[HSE06 ΔSCF on r²SCAN+rVV10 geometries] α-cristobalite SiO2(101) slab with single (Q3) silanols at a coverage of 4.9 nm⁻², C atom (bonded to H, O and 2 C) of intact adsorbed InMe2(OiPr), areal coverage of 0.61 per square nanometer (remark: its lab check passed, but had no case like this; at best metastable, as a reacted form is lower): core-level C 1s binding energy (from the vacuum level of the adsorbate-free surface, calibrated to one measured line) = 291.85 eV